DFT results

Crystal  Symmetry  System  Theory  Remark  Result
trigonal MoRbSO6  P312, no. 149  -  PBEsol  doubtful  heat of formation -1.53 eV per atom
dehydroxylated pyrophyllite (Al2Si4O11)  P-1, no. 2  (001) plane strained biaxially by +0.75%  DD-PBE0  -  theoretical E_g 8.65 eV
Na2InSbBr6  R3  -  MACE-MPA-0 (machine-learned potential)  -  VRH shear modulus G 4.96 GPa; polycrystalline Young's modulus (Hill) 13.44 GPa; single-crystal elastic constant C11 21.68 GPa; single-crystal elastic constant C12 12.81 GPa; single-crystal elastic constant C13 12.43 GPa; single-crystal elastic constant C33 20.36 GPa
rhombohedral In4Cu2Ni  R-3m, no. 166  using the NiAu2In4 cell parameters  PBEsol  -  min. optical phonon freq. at Γ (imag. as negative) 61.41 cm-1
CaSc2SnO6  R3  on the lattice of CaY2SnO6  MGGAC  -  theoretical E_g 4.01 eV
tetragonal MgZn2Nb  P4/mmm, no. 123  using the NbZn2Al cell parameters  r2SCAN  -  ab-plane ρ × λ 13.49 10⁻¹⁶ Ω m²; ρλ along the c-axis 19.63 10⁻¹⁶ Ω m²
Lu4SnC2P  P-6m2  -  r2SCAN  -  average DOS within approximately ±0.2 eV of the Fermi level 0.248 states/eV per atom; VRH shear modulus G 60.13 GPa; polycrystalline Young's modulus (Hill) 148.3 GPa; single-crystal elastic constant C11 168.5 GPa; single-crystal elastic constant C12 69.73 GPa; single-crystal elastic constant C13 39.31 GPa
KRb4CuO2Se  P4/mmm  -  PBEsol  doubtful  hole eff. mass (directional harmonic avg.) 2.440 mₑ